Calculated properties

## CH2C(O)CHC(CH)O adsorbate on Ir(100)
rev-vdW-DF2 results
remark: this method missed its lab check
E_f [CH4(g)/H2O(g)/H2(g) reference]: 4.39 eV

## single C atom on CoAl(110) (Al/Co termination) with 6.6 preadsorbed CO per nm², supercell area of 0.91 nm²
optB88-vdW//rev-vdW-DF2 results
remark: the same calculation in rev-vdW-DF2 missed its lab check on clean surfaces; the layer rearranges into a higher form than its reference, and a lower one may exist
formation energy (reference species: CH4(g), H2(g)): 2.06 eV
adsorption energy relative to that on the clean surface (positive = destabilized): 0.54 eV

## oxygen interstitial near the heterointerface of an amorphous HfO2 film on amorphous SiO2, depth of 4.0 Å in amorphous SiO2 from interface 1, 2 O neighbor(s) in charge state +2, 3 Hf neighbor(s) in charge state -2, E_F = E_VBM of a-HfO2, referenced to molecular O2
HISS results
remark: one site in one model; the defect moves or rebonds away from this site; not checked against measurements
ΔH_f (q = 0): 1.45 eV

## Al(acac)Cl adsorbed on Al-terminated NiAl(100), acac: acetylacetonate
RPBE//rev-vdW-DF2 results
remark: the same calculation in rev-vdW-DF2 missed its lab check
formation energy relative to Al(s), CH4(g), H2O(g), HCl(g) and H2(g): 2.12 eV

## interstitial C near the interface of SiO2 on 4H-SiC(1-100), 1.2 Å into the amorphous SiO2 from interface 2, bonded to 1 C + 3 Si at charge +2, bonded to 4 Si at charge -2, Fermi level at the VBM of 4H-SiC, against graphite
r2SCAN results
remark: one site in one model; includes a wider rearrangement of the stack; its rebonding leaves an atom further out short of a bond; the defect moves or rebonds away from this site; its depth differs with its charge; not checked against measurements
ΔH_f (q = +2): 1.88 eV

## Ta(N(CH3)2)2 adsorbed on Al-terminated Al3Ta(110) precovered with 17.2 Al per nm², supercell area of 1.4 nm²
RPBE//rev-vdW-DF2 results
remark: the same calculation in rev-vdW-DF2 missed its lab check on clean surfaces
formation energy w.r.t. Ta(s) + CH4(g) + NH3(g) + H2(g): 4.82 eV
adsorption energy relative to that on the clean surface (positive = destabilized): 0.13 eV

## SiH3SiH2 adsorbed on Si-terminated CoSi2(111) precovered with 2.7 Me-amd per nm², 1.49 nm² cell, Me-amd: N,N'-dimethylacetamidinate
r2SCAN+rVV10//rev-vdW-DF2 results
remark: the same calculation in rev-vdW-DF2 missed its lab check on clean surfaces; the layer rearranges into a higher form than its reference, and a lower one may exist; the layer has a lower arrangement that the search missed
formation energy (reference species: SiH4(g), H2(g)): -0.50 eV

## zinc substituting for silicon near the interface of amorphous SiO2 on amorphous InGaZnO4, model 2, 1.9 Å into the amorphous SiO2 from interface 2, at a site bonded to 4 O, Fermi level at the VBM of amorphous InGaZnO4, against hcp Zn and Si
r2SCAN results
remark: one site in one model; includes a wider rearrangement of the stack; not checked against measurements
ΔH_f (q = 0): 7.41 eV
ΔH_f (q = -1): 8.17 eV

## SiIN(CH3)2/MoSi2(110) (tetragonal phase, Mo/Si-terminated)
optB88-vdW//rev-vdW-DF2 results
remark: the same calculation in rev-vdW-DF2 missed its lab check; an adsorbate has partly split; some starts fell apart, so it may be short-lived
formation energy, gas references CH4, NH3, SiH4, HI and H2: -1.19 eV

## CH3CHI on the (0001) face of ruthenium precovered by 1,3-cyclohexadiene at 1.9 per nm², 1.59 nm² cell, chd: 1,3-cyclohexadiene
RPBE//rev-vdW-DF2 results
remark: the same calculation in rev-vdW-DF2 missed its lab check on clean surfaces; an adsorbed state may be short-lived
E_f [CH4(g)/HI(g)/H2(g) reference]: 3.61 eV

## oxygen interstitial (O_i) in amorphous InGaZnO4, at a site where it rests at charge 0 as a peroxide ion, with O bonded to Ga at 1.87 Å, Zn at 2.24 Å, and O bonded to Zn at 2.02 Å, Zn at 2.17 Å, In at 2.31 Å, Fermi level at the conduction band minimum, against ½O2
r2SCAN results
remark: a learned potential made the glass; not checked against measurements, and a related check on crystals missed; one site in one model; includes a lasting rearrangement of the glass
charged-state formation energy (q = 0): 0.90 eV

## adsorbed cyclic CH2CHCHCHCHCH on the RuAl(110) surface exposing both Al and Ru
rev-vdW-DF2 results
remark: this method missed its lab check
formation energy (reference species: CH4(g), H2(g)): 4.59 eV